When orthorhombic Zn$_{5}$MgSc$_{6}$ (Immm, no. 71) is calculated with r2SCAN, the nearest-neighbour Sc–Zn distance is 2.86 Å and the nearest-neighbour Sc–Mg distance is 2.97 Å.

When monoclinic C$_{11}$H$_{14}$BrNO$_{3}$ (P2$_{1}$, no. 4) is calculated with r²SCAN+rVV10, the nearest-neighbour H–O distance is 0.98 Å, the nearest-neighbour C–H distance is 1.09 Å, the nearest-neighbour C–N distance is 1.16 Å, the shortest C–C distance is 1.33 Å, the nearest-neighbour C–O distance is 1.41 Å and the nearest-neighbour C–Br distance is 1.91 Å.

We ran r2SCAN on monoclinic AlPdTi$_{6}$ (C2/m, no. 12) and found that its nearest-neighbour Ti–Pd distance is 2.68 Å, its shortest Ti–Ti distance is 2.68 Å and its nearest-neighbour Pd–Al distance is 2.73 Å.

When tetragonal Ga$_{6}$Gd (P4/nbm, no. 125) is calculated with r2SCAN, the shortest Ga–Ga distance is 2.43 Å and the nearest-neighbour Gd–Ga distance is 3.08 Å.

We ran r²SCAN+U on rhombohedral Ru$_{2}$CuCsO$_{8}$ (R-3, no. 148) and found that its nearest-neighbour Ru–O distance is 1.73 Å, its nearest-neighbour Cu–O distance is 2.05 Å and its nearest-neighbour Cs–O distance is 3.12 Å.

When orthorhombic ZrI$_{2}$Br (Ama2, no. 40) is calculated with r²SCAN+rVV10, the nearest-neighbour Zr–Br distance is 2.72 Å and the nearest-neighbour Zr–I distance is 2.90 Å.

We ran r²SCAN+U on trigonal nickel(II) hexafluorosilicate (P-31c, no. 163) and found that its nearest-neighbour Si–F distance is 1.70 Å and its nearest-neighbour Ni–F distance is 2.02 Å.

We ran r2SCAN on Ba2PtIrN2 (Pmmm) and found that its nearest-neighbour Ir–N distance is 1.89 Å, its nearest-neighbour Pt–N distance is 1.92 Å and its nearest-neighbour Ba–N distance is 2.86 Å.